Computed values

When an orthorhombic (Pca2_1) Hf0.5Zr0.5O2(001) ferroelectric capacitor with Mo(110) electrodes at zero bias (8 cation planes thick, ordered alloy, bcc Mo strained to fit the film, abrupt single-domain model, polarization counted from cubic fluorite, polarized from bottom to top, with one added O atom between cation planes 3 and 4 from the bottom, one per 79 Å², neutral cell) is calculated with LDA on r2SCAN+rVV10 geometries (remark: not checked against measurements), the formation energy of the added O (relative to O2 at 0 K, uncorrected) is 0.90 eV.